First-principles data

| compound | space group | case | method | remark | result |
|---|---|---|---|---|---|
| bare Al(111) substrate | - | ordered monolayer of the phosphonic acid C7H9O3P (R-PO(OH)2 → RPO3H* + ½ H2, R = benzyl), molecular coverage 4.15 nm⁻², 2 per periodic cell | rev-vdW-DF2 | - | mean number of bonds to the surface 2 per molecule; mean bond length from the molecule's O to the surface's Al 1.95 Å |
| slab of Ge(110) whose top-layer atoms are each capped with one F | - | etch step (*Ge)GeF3 + HF(g) → *GeH + GeF4(g) (HF breaking the last Ge-Ge back bond; once the site has reacted with 2 F2), computational cell spanning 1.36 nm² in the surface plane | transition-state theory on HSE06-D3(BJ)//r2SCAN+rVV10 with a ωB97M-V cluster correction | r2SCAN+rVV10 missed its lab check on barriers | log10 of the rate of crossing the barrier in s⁻¹ (from the gas at 1 Torr, per free site, 25 °C) -31.4; log10 of the rate of crossing the barrier in s⁻¹ (from the gas at 1 Torr, per free site, 250 °C) -16.8; log10 of the rate of crossing the barrier in s⁻¹ (from the gas at 1 Torr, per free site, 600 °C) -8.8; log10 of the rate constant of crossing the barrier in s⁻¹ (from the adsorbed state, 25 °C) -25.4; log10 of the rate constant of crossing the barrier in s⁻¹ (from the adsorbed state, 250 °C) -9.5 |
| wurtzite BeO | - | B atom occupying a Be lattice site, μ_tot(q = +1) = 0 μB, μ_tot(q = 0) = 1 μB | DD-r2SCAN | one charge is never the lowest (negative U); from an extrapolated curve; such values missed their lab check | relaxation energy (charge 0, from the geometry of charge +1) 4.04 eV |
| (Al, Nb) co-doped BaTiO₃ perovskite (1 Al and 1 Nb on Ti sites per 8 f.u.) | - | most favorable arrangement found, cell and ions relaxed, space group Cm (No. 8), referred to pseudo-cubic axes a ≤ b ≤ c | GGA-PBEsol | the same calculation in PBEsol on the r2SCAN+rVV10 structure missed its lab check | optical permittivity along a 5.89; optical permittivity along b 5.89; optical permittivity along c 5.82 |
| hexagonal La₂O₃ | P-3m1 | Si atom occupying a La lattice site complexed with a F atom occupying an O lattice site, charge 0, on the O site with 4 La at 2.37 to 2.45 Å, atom: Si with 3 O at 1.72 to 1.82 Å, part of the defect | PBEsol ΔSCF on r2SCAN geometries | such values missed their lab check; the frozen core may make Si's shifts 10 to 20% too large | core-level Si 2p binding-energy shift (relative to Si on La's site at charge +1) -1.35 eV |
| a-SiO₂ (4.1 OH/nm²) | - | band of the O-H stretch of OH bonded to Hf (the lower in wavenumber of 2 such; one mode per cell) at the reacting site after the step O-H* + O-Hf(OH)3* → (O)2Hf(OH)2* + H2O (earlier: HfCl4 binds at O-H and loses Cl as HCl, then H2O replaces the grafted group's Cl with OH, releasing HCl (three times)), cell covering 1.5 square nanometres | rev-vdW-DF2 | not checked against measurements; one small patch, and a learned potential made the glass; the product may have lower forms | infrared intensity (per cell, field normal to the surface) 6.8 km/mol |
| interstitial H near the HfO₂/GaAs(110) interface | - | 5.4 Å into the amorphous HfO2 from interface 1, the upper (110) face of GaAs against HfO2, bonded to 1 O at charge +1, bonded to 2 Hf at charge -1, Fermi level at the VBM of GaAs, against H2 molecules | r²SCAN | one site in one model; the H stays a proton, with its electrons on the stack's own atoms; not checked against measurements | formation energy (charge 0) 2.07 eV |
| indium gallium oxide (amorphous, 1 In per 1 Ga) | - | O atom (of those within 4 Å) whose 1s level changes most at an O vacancy (charge +2) | r2SCAN with a full core hole | such values missed their lab check; a learned potential made the glass; some sites aren't minima in HSE06; some sites include a lasting rearrangement of the glass | shift of the centroid of the O K-edge absorption (relative to the same atom without the defect, mean over the 3 sites where it's bonded to 3 In) -0.03 eV; shift of the centroid of the O K-edge absorption (relative to the same atom without the defect, mean over the 9 sites where it's bonded to 3 In and 1 Ga) -0.11 eV; shift of the centroid of the O K-edge absorption (relative to the same atom without the defect, mean over the 3 sites where it's bonded to 4 In) -0.12 eV; shift of the centroid of the O K-edge absorption (relative to the same atom without the defect, mean over the 9 sites where it's bonded to 1 In and 2 Ga) 0.06 eV |
| the aqueous cleavage of the Si-Sb bond of SiF3-SbH2 (a cluster model of antimony-doped silicon) by F⁻ | - | 3 further explicit waters, etchant at 1 mol/L, associative path | ωB97M-V/SMD//B3LYP-D4 | this method missed its lab check | electronic energy of the fourth transition state relative to the separated reactants (H transfer) -63.2 kJ/mol; electronic energy of the product complex relative to the separated reactants -166.6 kJ/mol |
| hexagonal GaN | - | Ga vacancy complexed with a Cd atom occupying a Ga lattice site, μ_tot(q = +2) = 2 μB, μ_tot(q = +1) = 1 μB | DD-r2SCAN | the same atoms are lower as another defect | transition level above valence band (+2/+1) 0.81 eV; transition level below conduction band (+2/+1) 2.88 eV |
| NiAl | Pm-3m | Sb migration by the vacancy mechanism, on Al's site, paired with a vacancy of Al, rich limits set by the pure elements or spontaneous vacancies, ignoring other compounds | PBEsol on r2SCAN geometries | the same calculation in r2SCAN missed its lab check; an upper bound; diffusion in real samples may be far faster | activation energy of diffusion with equilibrium vacancies (Ni-rich) 2.49 eV; activation energy of diffusion with equilibrium vacancies (Al-rich) 3.61 eV |
| H interstitial near the amorphous Al₂O₃/amorphous SiO₂ interface | - | d = 4.3 Å from interface 2 into a-SiO₂, bonding: 1 O (q = +1), 1 Si (q = -1) | r²SCAN | one site in one model; its rebonding leaves an atom further out short of a bond; the H stays a proton, with its electrons on the stack's own atoms; its depth differs with its charge; the same calculation in HSE06 missed its lab check | effective correlation energy U (charge 0) -1.15 eV |